Li2O (Fm-3m) (+1.6% biaxial strain in the (111) plane, other dimensions held) was studied in GW (G₀W₀@PBE), where its calculated Eg^dir equals 7.533 eV.

Hf₃Ge₂ (P4/mbm, No. 127) was studied in r2SCAN+SOC, where its density of states within about 0.2 eV of the Fermi energy equals 0.599 states/eV per atom.